LDA+SOC predicts that a sheet of BiSbSTe2 [R3m] (1 layer) has a theoretical minimum direct band gap of 0.520 eV. PBEsol predicts that the (010) surface of PdNiGe2 [P21/m] (7.0 Å film) has a γ<sub>surf</sub> of 1.50 J/m^2. PBEsol predicts that neutral In on the As site (InAs) (next to 2 Al and 2 Ga) in ordered In<sub>0.5</sub>Ga<sub>0.25</sub>Al<sub>0.25</sub>As [Pmm2] (32-atom cell, from the pure elements) has an E<sub>f</sub> of 2.54 eV. SevenNet-0 (machine-learned potential) gives the LuTaO<sub>4</sub>(010) surface [Pc] (10.2 Å film) a γ<sub>surf</sub> of 0.67 J/m^2.